Calculated properties

compound	symmetry	system	theory	remark	result	measured
MgCuP	F-43m	-	PET-OMat-S (machine-learned potential)	-	Hill-averaged shear modulus GH 41.08 GPa; Hill Young's modulus EH 104.9 GPa; elastic stiffness constant C11 132.6 GPa; elastic stiffness constant C12 51.44 GPa; elastic stiffness constant C44 41.41 GPa; Poisson's ratio νH in the Hill approximation 0.277	-
ZnBeTe2(010)	Pna21, orthorhombic	4.1-Å-thick slab	HSE12	-	theoretical direct gap Eg,dir 3.806 eV	-
Sn3Ge8Si	Pmm2, orthorhombic	P dopant on a Sn site (next to 2 Si and 2 Sn), 1 in every 12 substituted	DFT-PBEsol	-	substitution energy E_sub 0.0 eV	-
Ti2Te3(100)	C2/m, monoclinic	12.0-Å-thick slab	DFT-HSE06	doubtful	electron affinity χ 4.2 eV	-
MgAgBi	P4/nmm	-	DFT-r2SCAN	-	formation energy -0.1 eV atom⁻¹	-
InTiZr2	P4/mmm, tetragonal	neutral In monovacancy, 32 atoms per supercell	r²SCAN-L	-	electronic DOS in a window of about ±0.4 eV centered on the Fermi energy 1.201 states/eV per atom	-
GaMnLa3S7	P63, hexagonal	As dopant on a S site (site 1 of 3), 1 in every 14 substituted	r²SCAN+rVV10	not the ground state	theoretical widest band gap in the vicinity of the Fermi level 0.969 eV; theoretical energy separation between the highest filled and lowest empty states 0.000 eV	-
Hf3TaS7Se	P3m1	neutral Hf vacancy (site 3 of 3), 36-atom cell	r²SCAN+D3(BJ)	-	electronic DOS in a window of about ±0.4 eV centered on the Fermi energy 0.291 states/eV per atom	-
HfGeO4	P21/c, monoclinic	-	DFT-r2SCAN	-	directionally averaged hole effective mass (harmonic mean) 1.817 m_0	-
1T-TiSe2	-	Te dopant on a Ti site, 1 in every 9 substituted	PET-MAD-S 1.6 (machine-learned potential)	doubtful: it includes the strain energy of another functional's geometry	substitution energy E_sub 4.6 eV	-
CoNiCu6	P3m1	(11-20) surface, 6.2 Å film	r²SCAN+rVV10	-	electronic DOS in a window of about ±0.2 eV centered on the Fermi energy 0.489 states/eV per atom; spin polarisation near the Fermi level -41.35 %; maximum site-projected spin moment 2.097 μB	-
SnAuU(11-20)	P63/mmc, hexagonal	7.5-Å-thick slab	DFT-PBEsol	-	theoretical energy band gap 0.0 eV	bulk SnAuU (CaIn2 type, P63/mmc): band gap 0 eV (metallic, no gap)
InZnSc(10-10)	P-62m, hexagonal	19.7-Å-thick slab	DFT-r2SCAN	-	workfunction 4.0 eV	-
Pd3Pt3Ge2Si	P3, trigonal	neutral Ge monovacancy (3-fold site), 27-atom simulation cell, with respect to the elemental phases	DFT-r2SCAN	doubtful: it includes the strain energy of another functional's geometry	E_form 2.4 eV	-
ordered Mg0.4Cd0.6S0.6Te0.4(11-20)	R3m, rhombohedral	4.3-Å-thick slab	WC	-	theoretical direct gap Eg,dir 2.715 eV	-
Pb5Ba3(100)	Cmcm, orthorhombic	11.1-Å-thick slab	DFT-PBEsol	-	electronic DOS in a window of about ±0.2 eV centered on the Fermi energy 0.649 states/eV per atom	-